| crystal | symmetry | case | method | result |
|---|---|---|---|---|
| C8H8Sb2Se2 | C2/c | at 3 GPa | rVV10 | electronic DOS in a window of about ±0.4 eV centered on the Fermi energy 0.172 states/eV per atom |
| Fe3Pt4Ga | Pmmm | - | PET-OMat-S (machine-learned potential) | VRH shear modulus G 100.8 GPa; polycrystalline Young's modulus (Hill) 257.6 GPa; Poisson's ratio ν_H in the Hill approximation 0.279; polycrystalline longitudinal sound velocity 4.584 km/s; speed of sound (shear waves, polycrystal) 2.540 km/s; Θ_D (elastic) 353.6 K |